DFT results

Compound	Symmetry	System	Method	Remark	Lowest resonant phonon-scattering frequency (sharp or broad, from the scattering phase shifts) [THz]
diamond (C)	-	substitutional S, q = +1, 1 unpaired spin	r2SCAN + T-matrix	not checked against measurements; leaves out scattering by the defect's spin or reorientation	12
3C-SiC	F-43m	Te on C's site, charge +1, 1 unpaired electron	HSE06 (partly with r2SCAN force constants) + T-matrix	not checked against measurements; the defect's scattering is probably a little low; a charged defect's resonance can depend on the cell's size; leaves out scattering by the defect's spin or reorientation	4.0